With r²SCAN, we obtain for B2 CoGa (space group Pm-3m) (+2% uniaxial strain along [001]) a lowest q = 0 optical phonon frequency ν_opt (minus sign if imaginary) of 241.6 1/cm. With WC, we obtain for ZrGaSe (space group P4/nmm) a density of states N(E) averaged over approximately E_F ± 0.2 eV of 0.513 states/eV per atom. With r2SCAN+SOC, we obtain for Pb2Sn2SeTe3 (space group R3m) (-0.5% biaxial strain in the (0001) plane) a cell volume per atom of 32.5 A^3/atom. With GGA-PBEsol, we obtain for KAuI2 (space group C2/m) a cell volume per atom of 54.3 A^3/atom. Calculations on Lu4C2SbAs (space group P-6m2) with GGA-PBEsol yield an incompressibility of 101 GPa. With GGA-PBEsol, we obtain for Nb3Rh (space group Pm-3n) (remark: without LO-TO splitting) a highest-frequency Γ mode without LO–TO splitting of 286 1/cm. With r²SCAN, we obtain for BaYAgSSe2 (space group Cmcm) a lattice parameter a of 4.241 Å, a lattice parameter b of 14.06 Å, a c lattice constant of 10.50 Å, a volumetric mass density of 5.562 g/cc and a nearest-neighbor distance averaged over all atoms of 2.719 Å. Calculations on In6GaAs3Sb4 (space group Cm) (at 2 GPa) with HSE yield a theoretical direct band gap of 0.297 eV.